[r²SCAN+D3(BJ)] Ni₅SiSe₂ (space group I4/mmm), atomically thin sheet, 2-layer: cleavage energy = 0.66 J/m2
[optB88-vdW] La₇Bi₂SbN₂ (space group I4/mmm), As-on-Bi substitution (AsBi), 1 of 4 replaced (remark: doubtful: it includes the strain energy of another functional's geometry): substitution energy E_sub = -0.26 eV
[LDA+U] α-Al2O3 (space group R-3c), Au substituting for Al, 1 in 16: total spin moment per cell = 2 μ_B, maximum local spin moment = 0.842 μ_B
[r2SCAN] ZnHg3S2Se2 (space group C2) (remark: doubtful: it includes the strain energy of another functional's geometry): excess enthalpy over a mechanical mixture of I4̄2d Hg₂SSe and I4̄2d Zn₂SSe = 6.804 meV atom⁻¹
[PBEsol] MgCrGaS₄ (space group Imma): maximum local spin moment = 2.724 μ_B
[HSE06] Zr₂TiN (space group Immm), neutral C interstitial (Cᵢ), vs. pure elements, 36 atoms/cell (remark: doubtful: it includes the strain energy of another functional's geometry): formation enthalpy = -1.96 eV
[PBEsol] TlC₄O₂F₂ (space group P1̄), P-on-O substitution (PO) (site 2 of 2), 12.5% P-doped: total spin moment per cell = 1 μ_B, maximum local spin moment = 0.197 μ_B
[HSE06] Co3Pt2Al, (110) film, about 8 Å thick ({110} on the underlying tetragonal axes), with Cu for the outermost Al: theoretical E_gap = 0.00 eV
[optB88-vdW] BaCaBiBr (space group R-3m), (10-11) surface, 4.5 Å film: ionization potential (IP) = 4.48 eV
[r2SCAN] GaAl₄Se₇ (space group Pmn2₁), neutral Al vacancy (VAl) (site 1 of 2), 24 atoms per supercell (remark: doubtful: the average over energy may be far from the value at the Fermi level itself, and can even change the other way): near-Fermi-level density of states (DOS, window half-width ≈ 0.4 eV) = 0.224 states/eV per atom
[DD-RSH-CAM] MgTiO3 (space group P-1): theoretical maximum bandgap in the neighbourhood of the Fermi energy = 7.619 eV, theoretical energy gap between occupied and unoccupied states = 7.619 eV [measured: MgTiO3 (R-3): band gap 3.7 eV (298 K)]
[PBEsol] K₂Sb₂SSe₃ (space group P1): formation enthalpy = -0.69 eV per atom